DFT results

HfSeH2 [Pmn21] by PET-OMAD-S (machine-learned potential) -> arithmetic mean of the Voigt and Reuss shear moduli 69.05 GPa, E_Hill 170.5 GPa, Poisson's ratio (Voigt–Reuss–Hill average) 0.234, v_L (polycrystal) 4.611 km s⁻¹, transverse elastic wave velocity in the polycrystal 2.716 km s⁻¹, Debye characteristic temperature from elastic data 396.9 K
Cs2RbGaF6 [C2/m, No. 12] by PET-MAD-S 1.6+D3(BJ) (machine-learned potential) -> arithmetic mean of the Voigt and Reuss shear moduli 17.50 GPa, E_Hill 46.01 GPa, Γ-point frequency of the computational cell's topmost phonon branch 532.1 cm⁻¹, energy of mixing ΔE_mix (reference states: Rb3GaF6 and Cs3GaF6, both in space group P-1) -31.80 meV atom⁻¹, Poisson's ratio (Voigt–Reuss–Hill average) 0.315, v_L (polycrystal) 3.709 km s⁻¹
Sn3Si11 [R3m] by DFT-PBEsol -> arithmetic mean of the Voigt and Reuss shear moduli 44.08 GPa, E_Hill 110.8 GPa, elastic constant C11 135.6 GPa, elastic constant C12 49.22 GPa, elastic constant C13 38.37 GPa, elastic constant C33 159.6 GPa
Pt2CuAl [Pmmm, No. 47] by MACE-MPA-0 (machine-learned potential) -> arithmetic mean of the Voigt and Reuss shear moduli 70.70 GPa, E_Hill 190.4 GPa, Poisson's ratio (Voigt–Reuss–Hill average) 0.346, v_L (polycrystal) 4.607 km s⁻¹, transverse elastic wave velocity in the polycrystal 2.234 km s⁻¹, Debye characteristic temperature from elastic data 309.5 K